Computed values

At the PBEsol level, Br1 Cs1 F1 I1 [No. 139] shows an electron effective mass m* of 0.33 m0.
At the r2SCAN+rVV10 level, Pb2 S1 Se7 Sn6 [No. 8] shows an electron effective mass m* of 0.20 m0.
At the r2SCAN level, Si5CGe4 [I-4] shows an electron effective mass m* of 0.27 m0.
At the AM05 level, Se3 Sr1 [No. 113] shows an electron effective mass m* of 0.53 m0.
According to HISS, MgAc2O4 [I4/mmm] has an electron effective mass m* of 0.46 m0.
At the r2SCAN+D3(BJ) level, a free-standing 2D crystal of 1T-HfS$_2$ [No. 164] (3 ML) shows an electron effective mass m* of 0.47 m0.
At the r2SCAN level, Na3GaI4 [I4/mmm] shows an electron effective mass m* of 0.30 m0.
According to r2SCAN, Cs2Cd2OSe2 [C2/m] has an electron effective mass m* of 0.25 m0.
At the r2SCAN+D3(BJ) level, a free-standing 2D crystal of S1 Se1 Zr1 [No. 10] (4 ML) shows an electron effective mass m* of 0.43 m0.
According to r2SCAN, Bi1 H1 Sr1 Zn1 [No. 156] has an electron effective mass m* of 0.06 m0.
According to r2SCAN, Ga1 In1 S2 [No. 11] has an electron effective mass m* of 0.40 m0.
According to r2SCAN+rVV10, Cd1 O6 Sn1 W1 [No. 102] has an electron effective mass m* of 0.82 m0.